| compound | space group | case | functional | remark | specific surface energy [J m-2] | observed |
|---|---|---|---|---|---|---|
| titanium vanadium molybdenum nitride TiVMo2N4 | P3m1 | (11-20) surface, film 5.6 angstroms in thickness | r2SCAN+SOC | doubtful: it includes the strain energy of another functional's geometry | 2.53 | - |
| PtSi2 | Pnnm | (100) surface, 11.3 Å film | HSE12+SOC | doubtful: it includes the strain energy of another functional's geometry | 2.19 | - |
| Rh2O3(II)-type Fe2O3 | Pbcn | (100) surface, 3.4 Å film | HSE06 | doubtful: it includes the strain energy of another functional's geometry | 1.11 | Fe2O3 (R-3c): mean surface energy = 1.357 J/m² |
| NbW intermetallic | Fd-3m | (111) surface, film 7.4 angstroms in thickness | HSE06 | doubtful: it includes the strain energy of another functional's geometry | 3.32 | - |
| PtNi5 intermetallic | P4/mmm | (110) surface, film 3.6 angstroms in thickness | optPBE-vdW | doubtful: it includes the strain energy of another functional's geometry | 2.13 | - |
| yttrium indium sulfide Y3InS | Cmcm | (100) surface, film 3.9 angstroms in thickness | r2SCAN | - | 1.17 | - |
| magnesium titanium carbide MgTi2C | R3m | (11-20) surface, film 4.6 angstroms in thickness | PET-OMAD-S (machine-learned potential) | - | 2.13 | - |
| Hf2Mo3Si4 | P21/c | (010) surface, 6.7 Å film | PBEsol | - | 2.53 | - |
| (11-20)-oriented ordered Cd0.25Zn0.75S0.5Te0.5 surface | P3m1 | film 8.3 angstroms in thickness | LDA | doubtful: it includes the strain energy of another functional's geometry | 0.43 | - |
| PdTl2 intermetallic | I4/mcm | (101) surface, film 4.4 angstroms in thickness | HSEsol+SOC | doubtful: it includes the strain energy of another functional's geometry | 0.69 | - |
| Zr2V3Ir intermetallic | P63/mmc | (10-10) surface, film 13.3 angstroms in thickness | HSE12s | doubtful: it includes the strain energy of another functional's geometry | 2.47 | - |
| AgIn3 intermetallic | P-6m2 | (11-20) surface, film 8.1 angstroms in thickness | r2SCAN+D3(BJ) | doubtful: the cells may differ in a second way, such as a distortion that only some of them made, so their differences needn't come from the stated change | 0.52 | - |